Within HSE06, tetragonal ZrNb2N (100) in P4/nmm, No. 129 (9.8 Å film) is found to have a theoretical band gap Eg of 0.00 eV.
TiPtGa in P63/mmc was studied in r²SCAN+rVV10, where its electronic density of states near the Fermi level (within about 0.2 eV) equals 0.568 states/eV per atom.
Ga_Ge in tetragonal Pd2Ge in I4/mmm, No. 139 (1 in 8) was studied in r2SCAN, where its a equals 4.153 angstrom, its c-axis lattice parameter equals 5.703 angstrom, its ⟨dNN⟩ (dopant site, 8-fold coordination) equals 2.533 angstrom and its relative change in mean atomic volume equals -0.271 %.
A neutral Zn vacancy (13-fold site) in Au2CuZn4 in R-3m (28-atom cell) was studied in HSE06, where its electronic density of states near the Fermi level (within about 0.4 eV) equals 0.231 states/eV per atom.
orthorhombic diiron carbide (010) in Pbcm, No. 57 (9.7 Å film) was studied in PBEsol, where its total magnetic moment per atom equals 0.97 μB/atom.
Within HSE06, tetragonal Li2VF6 in P42/mnm, No. 136 (remark: doubtful) is found to have a theoretical widest DOS gap near the Fermi level EF of 3.437 eV.
The (010) surface of NbW2Mo3 in Cmmm (9.5 Å film) was studied in PBEsol, where its work function equals 4.08 eV.
tetragonal Ba2SrCa in P4mm, No. 99 was studied in PET-OMat-S (machine-learned potential), where its bulk modulus equals 10 GPa.
triclinic Sn2Si5CGe6 in P1, No. 1 was studied in LDA, where its theoretical widest DOS gap near the Fermi level EF equals 0.334 eV and its theoretical gap between the highest occupied and lowest unoccupied levels equals 0.334 eV.
A neutral Ba vacancy in AlB2-type BaGa2 in P6/mmm (24-atom cell) was studied in OFR2, where its electronic density of states near the Fermi level (within about 0.4 eV) equals 0.613 states/eV per atom.
Ni_Fe in tetragonal ScFeAl5 in P4/mmm, No. 123 (1 in 4) was studied in OFR2, where its substitutional energy equals -0.83 eV.
A free-standing 2D crystal of silicon telluride was studied in LDA, where its work function equals 4.91 eV.
Within PBEsol, hexagonal Ti4GaSn (11-20) in P-6m2, No. 187 (4.6 Å film) is found to have a γ_surf of 1.66 J/m2.
Within r2SCAN, tetragonal Fe2ZnAl in P4/mmm, No. 123 is found to have an a of 3.634 angstrom and a c-axis lattice parameter of 3.840 angstrom.
Rb_Cs in trigonal Cs2Sb2Al2O7 in P-3m1, No. 164 (1 in 6) was studied in r²SCAN+rVV10, where its substitutional energy equals 0.05 eV.
Rh_Cu in stannite-type Cu2CdSiTe4 (1 in 8) was studied in r2SCAN (remark: doubtful: the moment doesn't fit the electron count, so bands are partly filled on this k-mesh), where its total magnetization of the cell equals 1.333 μ_B and its maximum site-projected spin moment equals 0.691 μ_B.